Computed values

When ScNi₆In₆ (Immm) is calculated with r2SCAN, the In 5p orbital occupancy per atom is 2.3 and the normalized first moment of the occupied In 5p projected density of states about EF is -3.61 eV.
When Sr₃FeRhO₆ (R3̄c) is calculated with r²SCAN+U, the mh (∥ ab) is 6.7 m₀ and the c-axis hole mass mh,c is 1.1 m₀.
We ran r²SCAN+rVV10 on C24H12N2S2 (P-1) and found that its formation energy from the elements is 0.1 eV/atom.
We ran r2SCAN on Ce₃Ti₂N₆ (I4/mmm) and found that its volume per atom is 14 Å^3/atom.
We ran r²SCAN shifted to the HSE06 gap on Mg₄VN₄ (P1̄) and found that its principal refractive index at 589 nm (40° from a) is 1.71, its principal refractive index at 589 nm (17° from b) is 1.94 and its n (λ = 589 nm, E at 27° to c) is 2.20.
When CuSbSe (Pmn2₁) is calculated with r2SCAN, the volume per atom is 21 Å^3/atom.
We ran r²SCAN+U shifted to the HSE06 gap on SrUNbO₆ (P3̄1c) and found that its direct optical absorption onset E_onset at 1 μm⁻¹ is 4.91 eV, its calculated optical absorption onset relative to Eg is 1.54 eV, its direct optical absorption onset E_onset at 10 μm⁻¹ is 5.27 eV, its α at 589 nm (direct transitions only) is 0.00 per μm and its photovoltaic efficiency limit of a 0.5 μm film from direct optical transitions is 0.2 %.
We ran r²SCAN + SOC on AlTaO₄ (Cmmm) and found that its hole-band spin splitting is 0.00 meV, its spin-splitting coefficient αVB is 0.00 eV Å, its spin-splitting energy ΔE (CB) is 0.00 meV and its spin-splitting coefficient αCB is 0.00 eV Å.
We ran r²SCAN+U+rVV10 on Tl₃CdMn₂Cl₉ (P3̄m1) and found that its magnitude of the Mn spin magnetic moment with spin-orbit coupling is 4.43 μ_B.
We ran r2SCAN on CuCrHfSe₄ (Imma) and found that its shortest Cu–Se bond length is 2.40 angstrom, its shortest Cr–Se bond length is 2.58 angstrom and its shortest Hf–Se bond length is 2.66 angstrom.
We ran r2SCAN on Ti₄PdBi (C2/m) and found that its Bi 6p orbital occupancy per atom is 3.7 and its normalized first moment of the occupied Bi 6p projected density of states about EF is -3.89 eV.
We ran r²SCAN+rVV10 on AsOCl (P2₁/c) and found that its c-axis electron effective mass is 0.17 m₀, its electron effective mass m* parallel to the reciprocal axis a* is 2.1 m₀ and its electron effective mass along the b axis is 2.7 m₀.